crystal	symmetry	system	method	remark	result
Nb	Im3̄m, #229	hop of a single Sb impurity into an adjacent Nb vacancy, hop length 2.86 Å, hop vector (0.5, 0.5, 0.5) in units of the lattice vectors a, b, c	r2SCAN	not checked against measurements	migration barrier 0.88 eV
La₂O₃ (0001) facet (hexagonal phase, hydroxylated with OH, rearranged) with F in place of OH at an areal density of 7.5 nm⁻²	-	reaction OH(surface) + 1/2 F2(g) → F(surface) + 1/2 O2(g) + 1/2 H2(g), 1.20 nm² slab cell	RPBE//r2SCAN+rVV10	not checked against measurements	coverage-averaged reaction energy, 0 → this coverage -1.21 eV
non-crystalline In–Ga–Zn oxide with [In]:[Ga]:[Zn] = 2:2:1	-	Ga atom (bonded to 4 O; 3.94 Å from the defect) at interstitial H (charge -1; as H on metal; nearest metals Ga at 1.8 Å, In at 2.0 Å, In at 2.7 Å, In at 3.0 Å and Ga at 3.0 Å)	LAK on r2SCAN geometries	such values missed their lab check; a learned potential made the glass; usually not the lowest form at this charge	⁷¹Ga quadrupolar coupling constant C_Q 12.3 MHz
reaction AlH2(Me-amd)* → AlH(Me-amd)* + H* on Al/Ni-terminated NiAl(110)	-	Me-amd: N,N'-dimethylacetamidinate	rev-vdW-DF2	this method missed its lab check	barrier height from the adsorbed reactant to the transition state 0.05 eV; saddle-point energy with respect to the gaseous reactant -2.10 eV
rhombohedral InGaZnO₄ (R3m) with Si substituting for 11.1% of the Zn (1.4×10²¹ dopants per cm³)	-	Ga and Zn on separate crystal planes, periodically arranged neutral dopants, cell fixed to the undoped r2SCAN one, spin-orbit interaction omitted	HSE06 on r2SCAN geometries	not checked against measurements	band velocity at the Fermi surface normalized to the undoped band's (corrected for the dopant array's band folding) 1.02; Bloch spectral weight of the unfolded band at the Fermi level EF 95 %; relative Si weight in the band's Fermi-surface states 0.6 %; replaced-atom character of the undoped band at the Fermi surface 1.2 %
cubic GaP	-	V_Ga defect, charge -1, spin 1, about C3v symmetry, nucleus: P with 4 Ga at 2.36 to 2.39 Å, 3.91 Å from the atom with the most spin, mean of 6 alike	r2SCAN on HSE06 geometries	the isotropic part lacks core polarization	isotropic hfcc a(³¹P) 19.7 MHz; anisotropic part of the ³¹P hyperfine tensor, (A∥ − a_iso)/2 8.30 MHz
the gas-phase dissociative ionization e⁻ + TeHPh → TeH⁺ + Ph + 2 e⁻	-	-	CCSD(T)//ωB97X-D3(BJ)	not checked against measurements	thermochemical threshold Eth(0 K) 11.68 eV
bilayer of α-In2Se3-type Ga2S3 (fourfold side down) on α-In2Se3-type Ga2S3 (fourfold side up) in AcBbA CbBaC stacking	-	stacking notation starts at the bottom, capitals mark anions	optB86b-vdW	not checked against measurements	interlayer shear mode frequency in the rigid-layer approximation 16.3 cm⁻¹; interlayer breathing mode frequency in the rigid-layer approximation 28.1 cm⁻¹
amorphous InGaZnO₄ with 6.9 OH/nm²	-	reaction O-H* + Hf(NMe2)4 → O-Hf(NMe2)3* + HNMe2 (Hf(NMe2)4 = tetrakis(dimethylamido)hafnium) at a full inhibitor layer of butanethiol (bound by BuSH + OH* → C4H9S* + H2O; 5.2 per nm²), less one molecule per cell,, in-plane cell area 1.16 nm²	r2SCAN+rVV10	a surface atom is drawn up, over an unknown barrier; an unconfirmed saddle; one patch of a glass that a learned potential made; the slab has a lower form	d(H–N) of the reacting pair at the TS 1.34 Å; d(Hf–O) of the reacting pair at the TS 2.21 Å; d(O–H) of the reacting pair at the TS 1.18 Å; d(Hf–N) of the reacting pair at the TS 2.26 Å
Ru(0001), with a quarter layer of O in hcp hollows (2×2)	-	surface Ru atom (bonded to O and 9 Ru; 1.1 Å below the surface's top heavy atom; one of 12 alike)	r2SCAN+rVV10	-	Ru–O bond length 2.00 Å; shortest Ru–Ru bond length 2.54 Å; longest Ru–Ru bond length 2.86 Å
amorphous In-Ga-Zn oxide (In:Ga:Zn = 5:1:6)	-	Zn atom (bonded to 4 O; 3.81 Å from the defect) at interstitial H (charge -1; as H on metal; nearest metals Zn at 1.7 Å, Zn at 1.8 Å, In at 2.6 Å, In at 2.9 Å and Ga at 3.0 Å)	r2SCAN	such values missed their lab check; a learned potential made the glass; usually not the lowest form at this charge	⁶⁷Zn quadrupole coupling constant (C_Q) -19.3 MHz; ηQ 0.29
freestanding (100)-oriented tetragonal ZrO₂ (P42/nmc) thin film with a thickness of 8 cation layers	-	orientation given for a 3.6 × 3.6 × 5.2 Å bulk cell, each surface carrying 1 adsorbed HCl per 37 Å²	r2SCAN+rVV10	not checked against measurements	average bond length d_avg of Cl at the surface (cation coordination number 1) 2.43 Å; mean net atomic charge from Bader analysis for surface chlorine bound to 1 cation -0.69 e; average surface M–O_3c bond length 2.11 Å; average Bader charge of 3-fold coordinated surface O -1.30 e; avg. M–OH bond length (surface OH, bound to 2 cations) 2.22 Å; average Bader charge of surface OH bonded to 2 cations -0.71 e
dissociative attachment process e + SiH₃(CF₃) → H⁻ + SiH₂(CF₃) in the gas phase	-	-	ωB97M-V//ωB97X-D3(BJ)	not checked against measurements	thermochemical threshold Eth(0 K) 3.21 eV
gas-phase dissociative ionization e⁻ + V(NEtMe) → V + NEtMe⁺ (rearranged) + 2 e⁻	-	-	PBE0-D3(BJ)//ωB97X-D3(BJ)	not checked against measurements; a ground state's spin is unsure	thermochemical threshold Eth(0 K) 8.55 eV
parallel-plate capacitor of wurtzite-type Al₀.₆₇Sc₀.₃₃N(0001) with both Mo(110) plates grounded	-	8 cation planes thick, ordered alloy with zigzag chains of the rarer cation, bcc Mo strained to fit the film, abrupt single-domain model, with 2/3 N added for each outermost cation at its top interface, polarized away from the top interface, planes counted from the interface that the polarization points away from	r2SCAN+rVV10	not checked against measurements; an electrode reconstructed	PDOS of cation plane 7 at the Fermi level 0.010 per eV per cation; PDOS of cation plane 8 at the Fermi level 0.047 per eV per cation
cubic rocksalt (B1) AlN with zinc and tungsten substituting 6.25% and 2.08% of the cations, respectively	-	σ = 0, single SQS configuration, Al₄₄Zn₃WN₄₈	PBEsol	not checked against measurements	a-axis length 4.073 Å
gaseous CFBrI	-	name: bromofluoroiodomethyl radical	CCSD(T)//ωB97X-D3(BJ)	-	adiabatic ionization energy (AIE) 7.81 eV
HfO₂ + 25 at.% Ce (cation basis), orthorhombic Pbca, antipolar	-	σ = 0, single SQS configuration, Hf₂₄Ce₈O₆₄	r2SCAN+rVV10	not checked against measurements	ΔE vs. Pca2_1 -3.4 meV per formula unit
a shorted capacitor of tetragonal (P4mm) BaTiO3 (001) between SrO-ended SrRuO3(001) electrodes	-	17 cation planes thick, ending in TiO2, at -0.6% biaxial strain, cubic perovskite SrRuO3 strained to fit the film, abrupt single-domain model, at the interface that the polarization points away from	r2SCAN+rVV10	not checked against measurements	interfacial Ti–Sr contact density (Ti in the film, Sr in the electrode) 25.7 per nm²; minimum d(Ti–Sr) across the interface (film Ti, electrode Sr) 3.39 Å; average Ti–Sr contact length (Ti in the film, Sr in the electrode) 3.39 Å; interfacial Ba–Sr contact density (Ba in the film, Sr in the electrode) 6.4 per nm²; minimum d(Ba–Sr) across the interface (film Ba, electrode Sr) 3.91 Å; average Ba–Sr contact length (Ba in the film, Sr in the electrode) 3.91 Å
WOBr on the (110) surface of tungsten	-	-	RPBE//rev-vdW-DF2	the same calculation in rev-vdW-DF2 missed its lab check on binding energies	Gibbs adsorption energy within the harmonic approximation at 200 °C and 10 Pa -3.90 eV; Gibbs adsorption energy within the harmonic approximation at 300 °C and 10 Pa -3.60 eV; Gibbs adsorption energy within the harmonic approximation at 400 °C and 10 Pa -3.30 eV
SiO2	P3121	α-quartz structure, in biaxial tension in (10-10), equal strains in the plane, free along its normal	r2SCAN	-	lowest phonon frequency at 22% biaxial strain (small-supercell wavevectors, translational modes excluded, negative if imaginary) 2.91 THz
gas-phase reaction ZrCp2(OEt)2 → ZrCp2(OEt) + OEt	-	-	ωB97M-V//PBE0-D3(BJ)	not checked against measurements	BDE_298 391.9 kJ mol⁻¹; ΔG_rxn at 298 K and 1 bar 328 kJ mol⁻¹; ΔG_rxn at 500 K and 1 bar 283 kJ mol⁻¹; ΔG_rxn at 700 K and 1 bar 239 kJ mol⁻¹
the reaction N(CH3)2* → CH3NCH2* + H* on Si-terminated Mo3Si(110)	-	-	RPBE//rev-vdW-DF2	-	barrier height from the adsorbed reactant to the transition state 1.06 eV
BN	F4̄3m, #216	In_B defect, neutral point defects, number density 1·10²⁰ cm⁻³	HSE06 (partly with r2SCAN force constants) + T-matrix and Boltzmann transport	the same calculation in r2SCAN missed its lab check; from a small supercell, whose images affect the defect strongly	lattice thermal conductivity κL at room temperature for a boundary mean free path of 20 nm 57.2 W/mK; lattice thermal conductivity κL at room temperature for a boundary mean free path of 100 nm 138 W/mK; lattice thermal conductivity κL at room temperature for a boundary mean free path of 1000 nm 228 W/mK
amorphous HfO₂ with 6.7 OH/nm²	-	reaction O-H* + HfCp2Me2 → O-Hf(C5H5)Me2* + CpH (HfCp2Me2 = bis(cyclopentadienyl)dimethylhafnium) at a full inhibitor layer of (dimethylamino)trimethylsilane (bound by SiMe3(NMe2) + H* → SiC3H9* + C2H7N; 2.5 per nm²), 1.19 nm² periodic slab, gas held at 10 Pa	transition-state theory on r2SCAN+rVV10	not checked against measurements; from a constrained structure, not a true saddle; one patch of a glass that a learned potential made; with estimated vibrations	log10 A (s⁻¹), reaction from the adsorbed state, 250 °C 11.3; decadic logarithm of the rate coefficient in s⁻¹ for reaction out of the adsorbed state at 250 °C -12.5
ceria (CeO₂)	-	Moᵢ defect	HSE06	a lower state may be missing; less sure for a partly filled d or f shell; r2SCAN misplaces the host's 4f levels; a charge may not be stable; the host's gap may be too narrow; this method missed its lab check	(+4/+3) thermodynamic transition level above the valence band edge 1.87 eV; (+4/+3) thermodynamic transition level below the conduction band edge 1.76 eV; (+3/+2) thermodynamic transition level above the valence band edge 1.99 eV; (+3/+2) thermodynamic transition level below the conduction band edge 1.64 eV
gaseous Mo(OH)2	-	name: dihydroxomolybdenum	PBE0-D3(BJ)//ωB97X-D3(BJ)	not checked against measurements	vertical ionization energy 7.92 eV; adiabatic ionization energy (AIE) 7.08 eV; vertical electron affinity EA_v 0.48 eV; adiabatic electron affinity EA_ad 0.59 eV; vertical photodetachment energy of the anion 0.67 eV
gas-phase dissociation Ta(OMe)⁺ → Ta + OCH3⁺ (rearranged)	-	-	ωB97M-V//ωB97X-D3(BJ)	not checked against measurements; includes a large, rough spin-orbit shift; a ground state's spin is unsure; an atom's spin-orbit lowering may be too small	ΔE_diss(0 K) 4.75 eV
4H-SiC	P63mc	Ti on Si's site next to interstitial C, 4H polytype, charge -2, Cs symmetry, local vibrational mode: the highest of 2, mainly a stretch of C-C	r2SCAN	-	squared amplitude of the mode's normalized mass-weighted eigenvector on one C atom 1.46 Å from the defect's C 0.48; proportion of the vibrational mode's kinetic energy localised on the carbon of the defect 0.46; fractional contribution to the mode kinetic energy from a Si atom in the neighbourhood of the defect 0.02; vibration angle of the defect's C atom with respect to the c-axis 78 deg
LuNiAl	P6̄2m, #189	relaxed using the r2SCAN functional	r2SCAN+SOC	-	product of bulk resistivity and electron mean free path for current along a, with constant mean free path 18.2 ×10⁻¹⁶ Ω m²; product of bulk resistivity and electron mean free path for current along c, with constant mean free path 7.33 ×10⁻¹⁶ Ω m²; ρ·λ (constant-MFP model, with ρ taken as 3/Tr σ) 12.2 ×10⁻¹⁶ Ω m²
wurtzite AlN doped with 33.3% Yb on the cation sites	-	zero pressure, one Al₃₂Yb₁₆N₄₈ SQS, single-domain state	HSE06	not checked against measurements	piezoelectric coefficient e33 2.18 C/m2; piezoelectric coefficient e31 -0.76 C/m2; piezoelectric coefficient e15 -0.33 C/m2; e31,eff of a substrate-clamped thin film -1.97 C/m2
hydrogenated amorphous silicon-carbon alloy (a-SiC:H) with 42 at.% H (model composition Si₄₀C₄₄H₆₀)	-	reaction Si-Si + HF → Si-F + H-Si of one molecule with one Si-Si bond, for the bond that gave the lowest TS in the search	r2SCAN+rVV10	barely checked against measurements; the glass is a bond-switching model; probably about 0.2 eV too low, to judge by coupled cluster on molecules	activation energy Ea from the lowest-energy pre-reaction state at the bond 1.08 eV